First-principles data

low-density a-InGaZnO₄ (ρ = 5.24 g/cm³), O atom (bonded to 2 In and 1 Zn; 3.30 Å from the defect) at an O vacancy holding one H (charge -1; as H on metal; the missing O was bonded to 2 Ga and 1 Zn; nearest metals Zn at 1.5 Å, Ga at 1.7 Å, Ga at 2.1 Å, In at 3.3 Å and In at 3.8 Å) by r²SCAN (remark: not checked against measurements; a learned potential made the glass; metals trap two of the electrons, and in HSE06 such forms are almost never as stable as charge +1; without the cell's charged background, about 0.2 eV higher per unit of positive charge; with the core hole its sign may differ) → initial-state oxygen 1s core-electron binding energy minus its mean value in the film without defects -0.59 eV, O 1s binding energy shift in the initial-state approximation, relative to the same atom without the defect 0.02 eV